compound  case  theory  remark  result
amorphous MgSiO3 network  reaction Mg-O + H2 → Mg-H + H-O of one molecule with one Mg-O bond, at one 2.02 Å bond picked for a low product, with the attacked Mg bonded to 5 O, and the leaving O to 1 Si and 2 Mg at angles of 91° and 137° to the bond, with the molecule beside it, before it reacts  r2SCAN+rVV10  a learned potential made the glass; other bonds change too  Bader charge on the attacked Mg atom 1.72 e; Bader effective charge of the departing O atom -1.63 e; partial charge (Bader) on the attacking H of the molecule -0.01 e; Bader charge q(H) of the transferred atom -0.01 e
amorphous CaMgSi2O6  reaction Mg-O + NH3 → Mg-NH2 + H-O of one molecule with one Mg-O bond, at one 1.99 Å bond picked as typical, with the attacked Mg bonded to 5 O, and the leaving O to 1 Si, 1 Mg and 1 Ca at angles of 101° and 114° to the bond, in the product  r2SCAN+rVV10  a learned potential made the glass; other bonds change too; the product is barely a minimum  Bader charge on the attacked Mg atom 1.67 e; Bader effective charge of the departing O atom -1.51 e; Bader effective charge of the N atom originating from the molecule -1.55 e; Bader charge q(H) of the transferred atom 0.62 e